HfNbCN (space group R3m), (11-20) surface, 7.9 Å film
functional: LDA
mean distance to the nearest neighbour: 2.104 Å
distance between the film's outermost nuclei: 6.292 Å
shortest distance between two atoms: 2.053 Å

CoFe, (010) film, about 10 Å thick ({110} on the underlying cubic axes), with Mn for the outermost Fe
functional: GGA-PBE
mean distance to the nearest neighbour: 2.420 Å
height between the outermost atoms: 8.406 Å
distance from a replaced site to the nearest atom of the rest of the film: 2.463 Å

orthorhombic TaTlS₃ (space group Pnma), (010) slab, 5.3 Å thick layer
functional: GGA-PBE
mean distance to the nearest neighbour: 2.392 Å
distance between the film's outermost nuclei: 6.697 Å
shortest distance between two atoms: 2.193 Å

orthorhombic RuMnP₂ (space group Pmn2₁), (100) slab, 4.4 Å thick layer
functional: GGA-PBEsol
remark: doubtful
mean distance to the nearest neighbour: 2.215 Å
distance between the film's outermost nuclei: 3.091 Å
shortest distance between two atoms: 2.049 Å

hexagonal Zn₂SSe (space group P6₃mc), (101̄0) slab, 6.7 Å thick layer
functional: GGA-PBEsol
mean distance to the nearest neighbour: 2.277 Å
distance between the film's outermost nuclei: 6.294 Å
shortest distance between two atoms: 2.237 Å

monoclinic Ag (space group C2/m), (100) slab, 10.3 Å thick layer
functional: GGA-PBE
mean distance to the nearest neighbour: 2.872 Å
distance between the film's outermost nuclei: 8.617 Å
shortest distance between two atoms: 2.860 Å

cubic Al₂IrFe (space group Fm3̄m), (110) slab, 4.1 Å thick layer
functional: GGA-PBEsol
mean distance to the nearest neighbour: 2.570 Å
distance between the film's outermost nuclei: 2.599 Å
shortest distance between two atoms: 2.568 Å

monoclinic Sn₂Ni₃Cu₂ (space group C2/m), (001) slab, 14.5 Å thick layer
functional: GGA-PBE
mean distance to the nearest neighbour: 2.459 Å
distance between the film's outermost nuclei: 12.94 Å
shortest distance between two atoms: 2.388 Å

rhombohedral PbTl (space group R3̄m), (112̄0) slab, 8.6 Å thick layer
functional: LDA
mean distance to the nearest neighbour: 3.265 Å
distance between the film's outermost nuclei: 6.582 Å
shortest distance between two atoms: 3.190 Å

Ga₆Se₃TeS₂, ultrathin sheet
functional: GGA-PBEsol
mean distance to the nearest neighbour: 2.431 Å
height between the outermost atoms: 5.028 Å
lattice constant a: 6.482 Å
mean distance from Te to its 3 nearest neighbours: 2.647 Å

orthorhombic Ni₂RuSi₆ (space group Immm), (110) slab, 6.3 Å thick layer
functional: GGA-PBE
mean distance to the nearest neighbour: 2.340 Å
distance between the film's outermost nuclei: 4.495 Å
shortest distance between two atoms: 2.321 Å

orthorhombic Ti₂N₂O (space group Cmc2₁), (110) slab, 15.4 Å thick layer
functional: GGA-PBEsol
mean distance to the nearest neighbour: 1.829 Å
distance between the film's outermost nuclei: 13.52 Å
shortest distance between two atoms: 1.758 Å

CdZnSe2 (space group R3m), (11-20) surface, 8.4 Å film
functional: GGA-PBE
mean distance to the nearest neighbour: 2.489 Å
distance between the film's outermost nuclei: 7.009 Å
shortest distance between two atoms: 2.420 Å

MgCdZn2O4 (space group Cm), (010) surface, 5.1 Å film
functional: GGA-PBE
mean distance to the nearest neighbour: 1.952 Å
distance between the film's outermost nuclei: 3.625 Å
shortest distance between two atoms: 1.876 Å

beta-ZrNCl, ultrathin sheet, 1 monolayer
functional: PBE+D3(BJ)
mean distance to the nearest neighbour: 2.337 Å
height between the outermost atoms: 6.242 Å
lattice constant a: 3.601 Å

NbSiC2 (space group P63mc), (10-10) surface, 13.9 Å film
functional: GGA-PBEsol
mean distance to the nearest neighbour: 1.921 Å
distance between the film's outermost nuclei: 12.78 Å
shortest distance between two atoms: 1.839 Å

CoAl (space group R-3m), (10-11) surface, 7.0 Å film
functional: GGA-PBE
mean distance to the nearest neighbour: 2.422 Å
distance between the film's outermost nuclei: 6.364 Å
shortest distance between two atoms: 2.392 Å

trigonal AlGaP₂ (space group P3m1), (112̄0) slab, 3.8 Å thick layer
functional: LDA
mean distance to the nearest neighbour: 2.270 Å
distance between the film's outermost nuclei: 2.305 Å
shortest distance between two atoms: 2.261 Å

rhombohedral MgGaAlS₄ (space group R3m), ultrathin sheet, 1 monolayer
functional: PBE+D3(BJ)
mean distance to the nearest neighbour: 2.325 Å
height between the outermost atoms: 9.243 Å
lattice constant a: 3.689 Å

monoclinic PbLiOI (space group C2/m), (010) slab, 8.1 Å thick layer
functional: GGA-PBE
mean distance to the nearest neighbour: 2.145 Å
distance between the film's outermost nuclei: 6.234 Å
shortest distance between two atoms: 1.785 Å

orthorhombic WTaN₂ (space group Imm2), (100) slab, 8.8 Å thick layer
functional: GGA-PBE
mean distance to the nearest neighbour: 2.140 Å
distance between the film's outermost nuclei: 7.157 Å
shortest distance between two atoms: 2.069 Å

monoclinic Fe₂GeS₂Se (space group Pc), (010) slab, 11.2 Å thick layer
functional: GGA-PBEsol
remark: doubtful
mean distance to the nearest neighbour: 2.197 Å
distance between the film's outermost nuclei: 10.30 Å
shortest distance between two atoms: 2.099 Å

monoclinic AuNi (space group C2/m), (001) slab, 4.3 Å thick layer
functional: GGA-PBEsol
mean distance to the nearest neighbour: 2.505 Å
distance between the film's outermost nuclei: 2.804 Å
shortest distance between two atoms: 2.407 Å

Al2AsSb (space group R3m), (11-20) surface, 10.6 Å film
functional: GGA-PBE
mean distance to the nearest neighbour: 2.522 Å
distance between the film's outermost nuclei: 9.312 Å
shortest distance between two atoms: 2.446 Å

CaMnSi (space group P4/nmm), (100) surface, 5.9 Å film
functional: GGA-PBE
mean distance to the nearest neighbour: 2.564 Å
distance between the film's outermost nuclei: 4.518 Å
shortest distance between two atoms: 2.323 Å

orthorhombic AlGaN₂ (space group Pmn2₁), (100) slab, 6.3 Å thick layer
functional: GGA-PBE
mean distance to the nearest neighbour: 1.850 Å
distance between the film's outermost nuclei: 4.849 Å
shortest distance between two atoms: 1.796 Å

Ta, (111) thin film, approx. thickness 13 Å, Nb instead of the outermost Ta
functional: GGA-PBEsol
mean distance to the nearest neighbour: 2.735 Å
height between the outermost atoms: 11.76 Å
distance from a replaced site to the nearest atom of the rest of the film: 2.609 Å

hexagonal Nb₂CO (space group P6̄m2), (112̄0) slab, 6.0 Å thick layer
functional: GGA-PBE
mean distance to the nearest neighbour: 2.138 Å
distance between the film's outermost nuclei: 4.270 Å
shortest distance between two atoms: 2.054 Å

ZnTi₂, (001) thin film, approx. thickness 11 Å, Hf instead of the outermost Ti
functional: GGA-PBEsol
mean distance to the nearest neighbour: 2.772 Å
height between the outermost atoms: 9.112 Å
distance from a replaced site to the nearest atom of the rest of the film: 2.812 Å

Sc2InGaN4 (space group P4/mmm), (110) surface, 4.5 Å film
functional: GGA-PBEsol
mean distance to the nearest neighbour: 2.124 Å
distance between the film's outermost nuclei: 2.338 Å
shortest distance between two atoms: 2.029 Å

orthorhombic Sn₂La (space group Cmmm), (100) slab, 4.5 Å thick layer
functional: GGA-PBEsol
mean distance to the nearest neighbour: 3.085 Å
distance between the film's outermost nuclei: 3.325 Å
shortest distance between two atoms: 2.963 Å

tetragonal Ni₂LaP₂ (space group I4/mmm), (100) slab, 4.0 Å thick layer
functional: GGA-PBE
mean distance to the nearest neighbour: 2.349 Å
distance between the film's outermost nuclei: 2.048 Å
shortest distance between two atoms: 2.235 Å